Simulation summary

1. Si–H bond cleavage in SiHF2-H by HF2⁻ in aqueous solution, 3 additional explicit water molecules, 1 M etchant, associative mechanism: PBE0-D3(BJ)/SMD//B3LYP-D4 (remark: this method missed its lab check) Δ‡G at 25 °C (greatest increase from the reactants or any preceding local minimum) 37.7 kJ/mol, log10(k_Eyring/s⁻¹) per bond at 25 °C with 1 mol/L etchant 6.2
2. breaking of the Ge-Si bond in a cluster model of SiGe, GeHF2-SiH3, on reaction with HF in the aqueous phase, adduct-free direct pathway, 1 M etchant, 3 added explicit waters: PBE0-D3(BJ)/SMD//B3LYP-D4 (remark: this method missed its lab check; ωB97M-V's barriers for Ge and SiGe are far above those from measured etch rates) Δ‡G at 25 °C (greatest increase from the reactants or any preceding local minimum) 181.4 kJ/mol, log10(k_Eyring/s⁻¹) per bond at 25 °C with 1 mol/L etchant -19.0
3. the aqueous cleavage of the Si-N bond of SiF2-NH in the ring SiF2NH(SiH2NH)2 (a cluster model of silicon nitride) by F⁻, 3 further explicit waters, etchant at 1 mol/L, associative path: PBE0-D3(BJ)/SMD//B3LYP-D4 (remark: this method missed its lab check; ωB97M-V's Si-N barriers are far below those from measured etch rates) Δ‡G at 25 °C (greatest increase from the reactants or any preceding local minimum) 76.6 kJ/mol, log10(k_Eyring/s⁻¹) per bond at 25 °C with 1 mol/L etchant -0.6
4. splitting of the silicon model compound SiH(SiH3)(OH)-SiH3 at the Si-Si bond by the HF2⁻ anion in water, 3 additional explicit water molecules, 1 M etchant, associative pathway, not the lowest path found: LC-ωPBE-D3(BJ)/SMD//B3LYP-D4 (remark: this method missed its lab check) Δ‡G at 25 °C (greatest increase from the reactants or any preceding local minimum) 92.6 kJ/mol
5. cleavage of the Si–O bond by aqueous HF2⁻ in the Si(OSiH3)(OH)2-OH cluster model of SiO2, 3 additional explicit water molecules, 1 M etchant, associative mechanism: PBE0-D3(BJ)/SMD//B3LYP-D4 (remark: this method missed its lab check) Δ‡G at 25 °C (greatest increase from the reactants or any preceding local minimum) 49.2 kJ/mol, log10(k_Eyring/s⁻¹) per bond at 25 °C with 1 mol/L etchant 4.2
6. water attack on the SiN_x model cluster Si(NH2)(OH)2-N(SiH3)2 in the aqueous phase with rupture of the Si–N bond, associative pathway in pure water, 3 extra explicit H2O: LC-ωPBE-D3(BJ)/SMD//B3LYP-D4 (remark: this method missed its lab check; ωB97M-V's Si-N barriers are far below those from measured etch rates) Δ‡G at 25 °C (greatest increase from the reactants or any preceding local minimum) 56.3 kJ/mol, log10 of the Eyring rate constant per bond (s⁻¹) in pure water at 25 °C 2.9
7. the aqueous cleavage of the Sn-O bond of Sn(CH3)(OH)2-OSn(OH)2CH3 (a cluster model of a tin-oxo resist) by acetic acid, 3 further explicit waters, etchant at 1 mol/L, an alternative to the lowest path found, a path on which the metal first binds the new group: ωB97M-V/C-PCM//B3LYP-D4 (remark: this method missed its lab check; rough, as a constrained structure stands in for a saddle; the metal has fewer neighbors than in many solids, so may react far more easily than its film; the metal may hold too few waters; ωB97M-V's barriers on metals are below measured ones; forms with a further bridge, which can be much lower, were left out) Δ‡G at 25 °C (greatest increase from the reactants or any preceding local minimum) 40.8 kJ/mol
8. Si-N bond breaking in silicon nitride (modeled by the cluster Si(NH2)3-N(SiH3)2) by an aqueous etchant of HF plus H3PO4, associative route in 1 M pre-associated etchant with 3 extra explicit solvent waters, an alternative to the lowest-lying route located: PBE0-D3(BJ)/SMD//B3LYP-D4 (remark: this method missed its lab check; ωB97M-V's Si-N barriers are far below those from measured etch rates) Δ‡G at 25 °C (greatest increase from the reactants or any preceding local minimum) 123.8 kJ/mol